Simulation summary

At the HSE06 level, a defect pair of a nitrogen-on-oxygen substitution and an indium-on-zinc substitution in ZnO (ground-state configuration in each charge state) (remark: its two charges lie on unlike sites or axes; not checked against measurements) shows a (0/+) donor level above the valence band of 0.61 eV, a pressure dependence of the (+1/0) level above EV, d(ET − EV)/dP of -14 meV/GPa and a d[EC − ε(+1/0)]/dP of 30 meV/GPa.
At the r2SCAN level, a palladium-on-gallium substitution in GaAs (ground-state configuration in each charge state) (remark: the spin is unsure) shows a (0/+) donor level above the valence band of 0.03 eV, a pressure dependence of the (+1/0) level above EV, d(ET − EV)/dP of 0 meV/GPa and a d[EC − ε(+1/0)]/dP of 111 meV/GPa.
According to HSE06, a defect pair of silicon on the nitrogen site and a magnesium-on-silicon substitution in beta-Si3N4 (ground-state configuration in each charge state) (remark: its two charges lie on unlike sites or axes; not checked against measurements) has a (+/3+) transition level above the valence band of 2.19 eV, a pressure dependence of the (+3/+1) level above EV, d(ET − EV)/dP of 4 meV/GPa and a d[EC − ε(+3/+1)]/dP of 10 meV/GPa.
According to HSE06, a defect pair of an yttrium-on-hafnium substitution and a strontium-on-hafnium substitution in ordered Hf0.5Zr0.5O2 [Pc] (ordered alloy, ground-state structure in each charge state) (remark: the pair may not be bound; its two charges lie on unlike sites or axes; not checked against measurements) has a (3-/-) transition level above the valence band of 1.48 eV, a pressure dependence of the (-1/-3) level above EV, d(ET − EV)/dP of 10 meV/GPa and a d[EC − ε(-1/-3)]/dP of 1 meV/GPa.
According to HISS, Ca on Ga's site next to a vacancy of Ga in wurtzite GaN [P63mc] (net spin 0 μB at charge 0 and 1 μB at charge -1) (remark: this method missed its lab check) has an acceptor ionization energy (-/0) of 2.05 eV and a (-/0) acceptor level below the conduction band of 2.01 eV.
At the DD-RSH-CAM level, a chromium interstitial in triclinic ordered GeSe0.25S0.75 [P-1] (atomically ordered alloy) (remark: a lower state may be missing; a less sure level; less sure for a partly filled d or f shell; this method missed its lab check) shows a (+/2+) double donor level above the valence band of 0.76 eV and a (+/2+) double donor level below the conduction band of 0.81 eV.
According to r2SCAN, a hafnium-on-yttrium substitution in cubic Y2O3 [Ia-3] (on Y bonded to 6 O at 2.28 Å on average, magnetization 1 μB per cell at charge 0 and 0 μB per cell at charge -1, not the lowest-energy form at charge -1) (remark: one charge would lose its carrier to a band; the host itself traps this carrier about as well; this method missed its lab check) has an acceptor ionization energy (-/0) of 4.84 eV and a (-/0) acceptor level below the conduction band of -0.17 eV.
At the DD-PBE0 on r²SCAN geometries level, an excess Rh atom in non-crystalline TeO2 (energetically preferred site of each cell, arithmetic mean over cells) (remark: not checked against measurements; a learned potential made the glass) shows a (+/3+) transition level above the valence band of 1.92 eV and a (-/+) transition level above the valence band of 2.43 eV.
At the r²SCAN+rVV10 with HSE06 band edges + a hydrogenic model with r²SCAN's band mass level, Si on Pb's site in galena (PbS) [Fm-3m] (remark: spin-orbit coupling matters here, and is left out; this method missed its lab check) shows a (+/2+) double donor level above the valence band of 0.80 eV, a (+/2+) double donor level below the conduction band of 0.00 eV, a (0/+) donor level above the valence band of 0.80 eV and a donor ionization energy (0/+) of 0.00 eV.
At the DD-r²SCAN level, a defect pair of a silicon-on-hafnium substitution and a carbon-on-oxygen substitution in monoclinic HfO2 [P21/c] (4-coordinate O site, mean O–Hf bond length 2.20 Å, spin-only moments 1 μB (charge +1) and 0 μB (charge 0)) (remark: it has rearranged away from the named sites; one charge is never the lowest (negative U)) shows a (0/+) donor level above the valence band of 4.13 eV and a donor ionization energy (0/+) of 2.45 eV.
At the HSE06 level, a substitutional indium impurity in diamond (C) (net spin moment: 2 μB for charge +1, 1 μB for charge 0) shows a (0/+) donor level above the valence band of 0.71 eV and a donor ionization energy (0/+) of 4.58 eV.
According to r2SCAN, a defect pair of an yttrium-on-germanium substitution and a fluorine-on-oxygen substitution in alpha-quartz GeO2 [P3121] (ground-state configuration in each charge state) (remark: not checked against measurements) has a (0/+) donor level above the valence band of 0.45 eV, a pressure dependence of the (+1/0) level above EV, d(ET − EV)/dP of 52 meV/GPa and a d[EC − ε(+1/0)]/dP of -10 meV/GPa.
At the r²SCAN+rVV10 level, F_Se in a puckered GeSe single layer without substrate (remark: such values missed their lab check) shows a (0/+) donor level above the valence band of 0.54 eV, a donor ionization energy (0/+) of 1.06 eV and a defect level ε(+1/0) with respect to the vacuum level of -4.45 eV.
At the r2SCAN level, a single interstitial Y atom in a-SiBCN:H with 8% H (energetically preferred site of each cell, arithmetic mean over cells) (remark: not checked against measurements; the glass is a bond-switching model; the guest binds to a flaw of the glass in some cells; a charge between them is left out, as it didn't stay on the guest) shows a (+/3+) transition level above the valence band of 0.06 eV.
According to r²SCAN with HSE06 band edges + a hydrogenic model with r²SCAN's band mass, a gadolinium-on-strontium substitution in orthorhombic SrBi2Ta2O9 [Cmc21] (remark: the host's gap is unsure; this method missed its lab check; 4f levels left out) has a (0/+) donor level above the valence band of 3.77 eV and a donor ionization energy (0/+) of 0.00 eV.
According to DD-r²SCAN, a selenium-on-oxygen substitution in m-ZrO2 (on O bonded to 3 Zr at 2.09 Å on average, magnetization 0 μB per cell at charge +2 and 1 μB per cell at charge +1, not the lowest-energy form at charge +2) (remark: it has rearranged away from the named sites; one charge is never the lowest (negative U)) has a (+/2+) double donor level above the valence band of 2.97 eV and a (+/2+) double donor level below the conduction band of 3.04 eV.
According to r²SCAN+rVV10 with HSE06 band edges, a tungsten interstitial in orthorhombic Sb2S3 (remark: a lower state may be missing; spin-orbit coupling matters here, and is left out; less sure for a partly filled d or f shell) has a (3+/5+) transition level above the valence band of 0.88 eV, a (3+/5+) transition level below the conduction band of 0.95 eV, an acceptor ionization energy (-/0) of 1.44 eV, a (-/0) acceptor level below the conduction band of 0.39 eV, a (4-/-) transition level above the valence band of 1.50 eV and a (4-/-) transition level below the conduction band of 0.33 eV.
At the r²SCAN+rVV10 level, 1T-HfS2 (monolayer, free-standing), defect: Si adatom (remark: the carrier is lower when delocalised; such values missed their lab check) shows an acceptor ionization energy (-/0) of 2.26 eV, a (-/0) acceptor level below the conduction band of -0.64 eV and a defect level ε(0/-1) with respect to the vacuum level of -4.45 eV.
At the r²SCAN with HSE06 band edges level, an iron interstitial in zinc-blende ZnS (remark: a lower state may be missing; less sure for a partly filled d or f shell; a charge may not be stable; an unsure finite-size correction; the host's gap may be too narrow) shows a (2+/3+) triple donor level above the valence band of 0.17 eV and a (2+/3+) triple donor level below the conduction band of 3.21 eV.
According to HSE06, a rhodium-on-titanium substitution in tetragonal SrTiO3 (net spin moment: 2 μB for charge +1, 1 μB for charge 0) (remark: depends on the cell's size; may include a distortion of the host itself) has a (0/+) donor level above the valence band of 0.95 eV and a donor ionization energy (0/+) of 2.41 eV.
At the DD-r²SCAN level, a defect pair of a silicon-on-aluminum substitution and a chlorine-on-oxygen substitution in alpha-Al2O3 (ground-state configuration in each charge state) (remark: the pair may not be bound; its two charges lie on unlike sites or axes; not checked against measurements) shows a (0/2+) transition level above the valence band of 7.41 eV, a pressure dependence of the (+2/0) level above EV, d(ET − EV)/dP of 27 meV/GPa and a d[EC − ε(+2/0)]/dP of 23 meV/GPa.
At the HISS level, a rhenium-on-titanium substitution in rutile TiO2 [P42/mnm] (spin magnetic moments of 1 and 2 μB in charge states +2 and +1, respectively, metastable in charge state +1) (remark: depends on the cell's size; this method missed its lab check) shows a (+/2+) double donor level above the valence band of 2.48 eV and a (+/2+) double donor level below the conduction band of 1.67 eV.
At the G₀W₀@r²SCAN + r²SCAN relaxation energies level, a cadmium-on-yttrium substitution in trigonal YOF (remark: the carriers may be the host's own; a charge may not be stable; the host's gap may be too narrow; the carriers probably lie mostly on the host's atoms; not converged with the cell's size; not checked against measurements) shows a (0/+) donor level above the valence band of 1.88 eV.
According to DD-RSH-CAM, Li on Y's site in YAl3N4 [Cm] (an ordered alloy) (remark: a charge may not be stable) has a (2-/-) double acceptor level above the valence band of 2.42 eV and a (2-/-) double acceptor level below the conduction band of 1.84 eV.
At the DD-r²SCAN level, a phosphorus-on-selenium substitution in ZnSe (ground-state configuration in each charge state) (remark: not checked against measurements) shows an acceptor ionization energy (-/0) of 0.49 eV, a pressure dependence of the (0/-1) level above EV, d(ET − EV)/dP of -9 meV/GPa and a d[EC − ε(0/-1)]/dP of 79 meV/GPa. Measurements on ZnSe (F-43m) find a defect level above the valence band of 85 meV (for P, acceptor, shallower of two listed levels).
At the r2SCAN level, a defect pair of a silicon-on-indium substitution and phosphorus on the indium site in InP (ground-state configuration in each charge state) (remark: the pair may not be bound) shows a (2+/3+) triple donor level above the valence band of 0.02 eV, a pressure dependence of the (+3/+2) level above EV, d(ET − EV)/dP of 4 meV/GPa and a d[EC − ε(+3/+2)]/dP of 81 meV/GPa.
At the r²SCAN+rVV10 with HSE06 band edges level, an iridium-on-aluminum substitution in cubic ordered AlSb0.75As0.25 [P-43m] (atomically ordered alloy) (remark: spin-orbit coupling matters here, and is left out; less sure for a partly filled d or f shell; a charge may not be stable; a lower state may be missing) shows a (+/2+) double donor level above the valence band of 0.12 eV and a (+/2+) double donor level below the conduction band of 1.30 eV.
According to HSE06, a defect pair of a fluorine interstitial and a gallium-on-indium substitution in bixbyite In2O3 (ground-state configuration in each charge state) (remark: not checked against measurements) has an acceptor ionization energy (-/0) of 1.19 eV, a pressure dependence of the (0/-1) level above EV, d(ET − EV)/dP of -8 meV/GPa and a d[EC − ε(0/-1)]/dP of 45 meV/GPa.
According to r2SCAN, a defect pair of a gallium-site vacancy and an aluminum-on-zinc substitution in monoclinic InGaZnO4 [P2/m] (ordered cation arrangement, net magnetization 1 μB (q = +1), 0 μB (q = 0)) (remark: one charge is never the lowest (negative U); the spin is unsure; this method missed its lab check) has a (0/+) donor level above the valence band of 0.61 eV and a donor ionization energy (0/+) of 1.18 eV.
According to DD-RSH-CAM, a tin-on-magnesium substitution in orthorhombic ordered Mg0.5Zn0.5O [Pmc21] (atomically ordered alloy) (remark: a charge may not be stable; the host's gap may be too wide) has a (+/2+) double donor level above the valence band of 4.34 eV, a (+/2+) double donor level below the conduction band of 1.40 eV, a (0/+) donor level above the valence band of 4.39 eV and a donor ionization energy (0/+) of 1.35 eV.
According to HSEsol, Al on Si's site next to interstitial H in Si2N2O [Cmc21] (in its lowest form at each charge) (remark: one charge would lose its carrier to a band; not checked against measurements) has a (0/+) donor level above the valence band of -0.01 eV, a pressure dependence of the (+1/0) level above EV, d(ET − EV)/dP of 14 meV/GPa and a d[EC − ε(+1/0)]/dP of 45 meV/GPa.
According to HSE06, an antimony-on-cadmium substitution in CdTe (net spin moment: 0 μB for charge +1, 1 μB for charge 0) has a (0/+) donor level above the valence band of 1.38 eV and a donor ionization energy (0/+) of 0.14 eV.